| compound | space group | case | theory | result |
|---|---|---|---|---|
| Cu1 I6 Tc1 | C2/m | - | r2SCAN+rVV10 | magnetic moment per atom 0.00 μB/atom |
| C6H10Cu2N20 | P21/c | - | r2SCAN+rVV10 | b-axis electron effective mass 8.4 mₑ |
| As1 Au1 C2 V4 | P-6m2 | - | r2SCAN | V 3d electron count per atom (filled states) 3.9; centre of gravity of the occupied V 3d states with respect to the Fermi energy -2.77 eV; Au 5d electron count per atom (filled states) 9.6; centre of gravity of the occupied Au 5d states with respect to the Fermi energy -4.75 eV; C 2p electron count per atom (filled states) 3.3; centre of gravity of the occupied C 2p states with respect to the Fermi energy -4.61 eV |
| Co1 Ni14 Ru1 | Amm2 | - | r2SCAN | magnetic moment per atom 0.84 μB/atom |
| Ca1 Ir4 P3 | P4/mmm | - | r2SCAN | optical reflectivity R at 450 nm 52 %; optical reflectivity R at 550 nm 50 %; optical reflectivity R at 633 nm 51 %; optical reflectivity R at 650 nm 51 % |
| Au1 Gd1 Pd1 Si2 | I-4m2 | 155Gd Mössbauer spectrum | r2SCAN | Gd Mössbauer isomer shift with respect to a source in SmPd3 0.63 mm/s; gadolinium nuclear quadrupole coupling e²Qq 0.35 mm/s; electric field gradient Vzz at Gd 0.80 ×10²¹ V/m²; Gd quadrupolar asymmetry parameter ηQ 0.05 |
| Ag2HgGeTe2Se2 | C2 | - | r2SCAN+rVV10 shifted to the HSE06 gap | refractive index extrapolated to infinite wavelength 3.38; electronic part of the relative permittivity (εel) 11.4; 589 nm refractive index 3.28; long-wavelength Δn 0.154; refractive-index anisotropy at 589 nm 0.359; direct absorption edge (α = 1 μm⁻¹) 0.63 eV |
| Au1 Ga3 Sc2 | Pmm2 | - | r2SCAN | bulk modulus 94.2 GPa |
| CsBaZnF6 | Imma | - | HSE06 | calculated minimum direct band gap 1.65 eV |
| Au1 Sb1 Sr1 | P63/mmc | - | r2SCAN+rVV10 | minimum gold–antimony bond distance d_min 2.71 Å; minimum strontium–gold bond distance d_min 3.47 Å |
| Ag1 O4 Te1 | Pca21 | - | r2SCAN | Ag 4d electron count per atom (filled states) 9.4; centroid of the occupied Ag 4d PDOS (E_VBM = 0) -3.01 eV; Te 5s electron count per atom (filled states) 0.7; centroid of the occupied Te 5s PDOS (E_VBM = 0) -10.81 eV; Te 5p electron count per atom (filled states) 1.3; centroid of the occupied Te 5p PDOS (E_VBM = 0) -6.75 eV |
| CrAmO6 | C2 | - | r2SCAN+rVV10 | electric field gradient Vzz at Cr 4.94 ×10²¹ V/m²; Cr quadrupolar asymmetry parameter ηQ 0.17; abs(CQ) for Cr 17.9 MHz; Cr NQR frequency ν_NQR (highest line) 9.00 MHz |
| Cu1 Ir1 Zr2 | Fm-3m | - | r2SCAN | density of states at the Fermi level 0.78 per eV per atom |
| Cu1 F6 Re1 | P-1 | - | r2SCAN | electron effective mass at 17° from [10−1] 2.2 mₑ; electron effective mass at 22° from [101] 5.6 mₑ |
| SrBeAs2 | Fmm2 | - | r2SCAN | As 4s electron count per atom (filled states) 1.6; centre of gravity of the occupied As 4s states with respect to the Fermi energy -11.03 eV; As 4p electron count per atom (filled states) 3.9; centre of gravity of the occupied As 4p states with respect to the Fermi energy -3.24 eV |
| Hf1 Sc1 Te4 | P2/m | - | r2SCAN+rVV10 | minimum hafnium–tellurium bond distance d_min 2.86 Å; minimum scandium–tellurium bond distance d_min 2.89 Å |
| Ca2 La1 O6 Ru1 | P21/c | - | r2SCAN | b-axis electron effective mass 2.5 mₑ; mn* at 18° to the bc-plane normal 6.2 mₑ; conduction-band effective mass at 18° from the c axis 31 mₑ |
| Ge2 I7 K3 | I4/mmm | - | r2SCAN+rVV10 | electric field gradient Vzz at Ge -0.38 ×10²¹ V/m²; Ge quadrupolar asymmetry parameter ηQ 0.00; abs(CQ) for Ge 1.80 MHz; Ge NQR frequency ν_NQR (highest line) 0.299 MHz |
| Al3 Cu2 Hf1 Pd1 Zr2 | Amm2 | - | r2SCAN | mean Bader charge on hafnium atoms 1.49 e; mean Bader charge on zirconium atoms 1.49 e; mean Bader charge on palladium atoms -3.16 e; mean Bader charge on copper atoms -2.24 e; mean Bader charge on aluminum atoms 1.06 e |
| La1 Mg4 Pt1 | Pmma | - | r2SCAN | partial DOS of La 5d states at EF per eV and La atom 1.74; partial DOS of La 4f states at EF per eV and La atom 0.15; partial DOS of Pt 5d states at EF per eV and Pt atom 0.18 |
| Al6 Ni1 Zn2 | P-62m | - | r2SCAN | Ni 3d electron count per atom (filled states) 8.9; centre of gravity of the occupied Ni 3d states with respect to the Fermi energy -2.82 eV; Zn 3d electron count per atom (filled states) 9.9; centre of gravity of the occupied Zn 3d states with respect to the Fermi energy -8.03 eV; Al 3p electron count per atom (filled states) 2.3; centre of gravity of the occupied Al 3p states with respect to the Fermi energy -4.31 eV |
| La1 Pd6 Zn1 | P4/mmm | - | r2SCAN | interband contribution to ε2 at 0.5 eV 39; interband contribution to ε2 at 0.75 eV 37; interband contribution to ε2 at 1 eV 33; interband contribution to ε2 at 1.25 eV 29; interband contribution to ε2 at 1.5 eV 25; interband contribution to ε2 at 2 eV 18 |
| Ag2 Cs2 Pa1 Se4 | C2/m | - | r2SCAN+rVV10 | ⟨V_Bader⟩(Cs) 36.9 Å^3; ⟨V_Bader⟩(Ag) 20.4 Å^3; ⟨V_Bader⟩(Pa) 21.5 Å^3; ⟨V_Bader⟩(Se) 33.3 Å^3 |
| K2 Mg1 O6 Rh2 | R-3 | - | r2SCAN | abs(CQ) for Mg 3.53 MHz; Mg NQR frequency ν_NQR (highest line) 1.06 MHz; electric field gradient Vzz at Rh 4.49 ×10²¹ V/m²; Rh quadrupolar asymmetry parameter ηQ 0.00; electric field gradient Vzz at O -7.06 ×10²¹ V/m²; O quadrupolar asymmetry parameter ηQ 0.58 |